a bilayer of GaSe-type Ga2SSe (Se-Ga-Ga-S from the bottom) on GaSe-type Ga2SSe (S-Ga-Ga-Se from the bottom) with its upper layer shifted 5/6 of the cell's long diagonal from AbbA AccA stacking (sites lettered from the bottom, anions in capitals, AbbA BaaB is at 1/3) was studied in r2SCAN+rVV10 (remark: not checked against measurements), where its energy vs. the AbbA BaaB stacking equals 39.51 meV per unit cell and its perpendicular distance between facing atomic planes of neighbouring layers equals 3.689 Å.